Calculated properties

Q: What does MACE-MPA-0 (machine-learned potential) give for the (11-20) surface of CuPt-ordered Ga2AsSb (space group R3m) (10.4 Å film)?
A: The specific surface energy is 0.5 J/m^2.

Q: What does PBEsol give for the (11-20) surface of hcp Al (space group P63/mmc) (11.4 Å film)?
A: The specific surface energy is 1.1 J/m^2.
Experimentally, Al (Fm-3m) has a mean surface energy of 0.98 J/m².

Q: What does MACE-MPA-0 (machine-learned potential) give for the GeSiN2O(100) surface (space group P21) (9.6 Å film)?
A: The specific surface energy is 1.6 J/m^2.

Task: estimate the PET-OMat-S+D3(BJ) (machine-learned potential) result for the (001) surface of Hg2P3Cl (space group C2/c) (11.2 Å film).
Answer: specific surface energy 0.8 J/m^2

Q: What does SevenNet-l3i5 (machine-learned potential) give for the TiNbO4(100) surface (space group Cmmm) (13.2 Å film)?
A: The specific surface energy is 0.6 J/m^2.

Q: What does WC give for the beta-TaNO(010) surface (5.1 Å film) (remark: doubtful: it includes the strain energy of another functional's geometry)?
A: The specific surface energy is 3.1 J/m^2.

Q: What does PET-OMAD-S (machine-learned potential) give for the Ru2Si(001) surface (space group Pnma) (3.7 Å film)?
A: The specific surface energy is 2.7 J/m^2.

Task: estimate the PBE result for the (110) surface of Co2CdSi (space group P4/mmm) (3.9 Å film).
Answer: specific surface energy 1.7 J/m^2

Task: estimate the SevenNet-0 (machine-learned potential) result for the HfTaCN(11-20) surface (space group R3m) (9.5 Å film).
Answer: specific surface energy 2.1 J/m^2

Task: estimate the r2SCAN result for the (100) surface of Sc3InN4 (space group I4/mmm) (11.3 Å film).
Answer: specific surface energy 1.2 J/m^2

Task: estimate the r2SCAN+rVV10 result for the TiVCN(110) surface (space group P4/mmm) (6.2 Å film) (remark: doubtful: it includes the strain energy of another functional's geometry).
Answer: specific surface energy 1.8 J/m^2

Q: What does PBE give for the CdZn3O4(11-20) surface (space group P3m1) (6.7 Å film)?
A: The specific surface energy is 0.7 J/m^2.

Q: What does rSCAN give for the TaGe2(0001) surface (space group P6222) (13.6 Å film) (remark: doubtful: it includes the strain energy of another functional's geometry)?
A: The specific surface energy is 1.9 J/m^2.

Q: What does PET-OMat-S (machine-learned potential) give for the (11-20) surface of RhCo (space group P-6m2) (9.2 Å film)?
A: The specific surface energy is 2.4 J/m^2.

Task: estimate the PBEsol result for the ReTe2(110) surface (space group Pa-3) (9.2 Å film).
Answer: specific surface energy 0.9 J/m^2

Task: estimate the PBE result for the YPdGe(110) surface (space group F-43m) (6.8 Å film).
Answer: specific surface energy 1.1 J/m^2

Task: estimate the PBE result for the (110) surface of Ni2MnIn (space group Fm-3m) (8.6 Å film).
Answer: specific surface energy 1.3 J/m^2

Task: estimate the PET-MAD-S 1.6 (machine-learned potential) result for the fluorite CaF2(110) surface (9.4 Å film).
Answer: specific surface energy 0.8 J/m^2
As measured, CaF2 (fluorite, Fm-3m) has a surface energy of 0.45 J/m² (controlled cleavage).

Q: What does PET-OMAD-S (machine-learned potential) give for the CrB-type SrSi(001) surface (space group Cmcm) (16.2 Å film)?
A: The specific surface energy is 0.7 J/m^2.

Task: estimate the SevenNet-l3i5 (machine-learned potential) result for the Li4AgCuSb2(11-20) surface (space group R3m) (11.5 Å film).
Answer: specific surface energy 0.4 J/m^2

Q: What does optB86b-vdW give for the AlZr(11-20) surface (space group P-6m2) (9.2 Å film) (remark: doubtful: it includes the strain energy of another functional's geometry)?
A: The specific surface energy is 1.5 J/m^2.

Task: estimate the PBEsol+D3 result for the (001) surface of LiAlO2 (space group P41212) (9.4 Å film) (remark: doubtful: it includes the strain energy of another functional's geometry).
Answer: specific surface energy 1.9 J/m^2

Q: What does PBE+D3(BJ) give for a (010)-oriented surface of petříčekite (CuSe2) (12.5 Å film) (remark: doubtful: it includes the strain energy of another functional's geometry)?
A: The specific surface energy is 0.6 J/m^2.

Task: estimate the PBEsol result for the wurtzite AlN(10-10) surface (16.3 Å film) (remark: doubtful: it includes the strain energy of another functional's geometry).
Answer: specific surface energy 2.3 J/m^2

Q: What does EAM (force field) give for the hexagonal close-packed Pb(0001) surface (8.7 Å film)?
A: The specific surface energy is 0.3 J/m^2.
Experimentally, Pb (fcc, Fm-3m) has a mean surface energy of 0.56 J/m².

Q: What does MACE-MPA-0 (machine-learned potential) give for the TaNb5N6(10-10) surface (space group P-62m) (13.3 Å film)?
A: The specific surface energy is 2.4 J/m^2.

Task: estimate the revTPSS result for the CsAuBr3 perovskite(100) surface (space group I4/mmm) (7.9 Å film) (remark: doubtful: it includes the strain energy of another functional's geometry).
Answer: specific surface energy 0.1 J/m^2

Q: What does AM05 give for the CaMgTe2(11-20) surface (space group P3m1) (9.5 Å film) (remark: doubtful: it includes the strain energy of another functional's geometry)?
A: The specific surface energy is 0.2 J/m^2.

Task: estimate the LDA result for the (110) surface of CsCl-type MgRh (space group Pm-3m) (8.8 Å film) (remark: doubtful: it includes the strain energy of another functional's geometry).
Answer: specific surface energy 1.8 J/m^2

Q: What does PBE give for the LaNi2Si(11-20) surface (space group R-3m) (8.0 Å film) (remark: doubtful: it includes the strain energy of another functional's geometry)?
A: The specific surface energy is 1.4 J/m^2.

Q: What does PW91 give for the InGaBi2(001) surface (space group P42/nmc) (14.8 Å film) (remark: doubtful: it includes the strain energy of another functional's geometry)?
A: The specific surface energy is 0.2 J/m^2.

Task: estimate the revPBE result for the PtCu4(10-11) surface (space group R-3m) (4.5 Å film) (remark: doubtful: it includes the strain energy of another functional's geometry).
Answer: specific surface energy 1.7 J/m^2